Computed values

r2SCAN+rVV10 run on orthorhombic C₄H₁₆Cl₆N₂Ti (space group Pnnm) finished: m_h* (∥ c) = 1.2 m0, effective hole mass parallel to a = 32 m0
r2SCAN run on monoclinic Ca₃Mg₇Rh₄ (space group C2/m) finished: intensity reflection coefficient at 450 nm = 58 %, intensity reflection coefficient at 550 nm = 61 %, intensity reflection coefficient at 633 nm = 64 %, intensity reflection coefficient at 650 nm = 64 %
r2SCAN run on cubic CoAsTe (space group P2₁3) finished: first-neighbor distance r(Co–As) = 2.43 Å, first-neighbor distance r(Co–Te) = 2.54 Å
r2SCAN run on ScZrSn (space group P4/nmm) finished: heat of formation = -0.6 eV per atom
r2SCAN run on tetragonal Sc₃AuGa₂ (space group P4/mmm) finished: absorptive part of the interband relative permittivity at 0.5 eV = 39, absorptive part of the interband relative permittivity at 0.75 eV = 44, absorptive part of the interband relative permittivity at 1 eV = 39, absorptive part of the interband relative permittivity at 1.25 eV = 32, absorptive part of the interband relative permittivity at 1.5 eV = 28, absorptive part of the interband relative permittivity at 2 eV = 21
r2SCAN run on Sr3CuAg2 (space group Pnma) finished: V/N = 31 A^3/atom
r2SCAN+U run on lutetium cobaltite perovskite finished: electron effective mass m_n* (density of states) = 3.8 m0, electron effective density of states (Nc) at 300 K = 1.8e+20 per cm³, splitting between the lowest and second-lowest conduction bands = 0.00 eV, hole eff. mass = 6.2 m0, hole DOS mass m_dh = 17 m0, effective DOS N_v (T = 300 K) = 1.7e+21 per cm³
r2SCAN run on orthorhombic Y₂OSe₂ (space group Pnma) finished: effective hole mass parallel to a = 0.59 m0, hole effective mass along the b axis = 2.2 m0, m_h* (∥ c) = 2.5 m0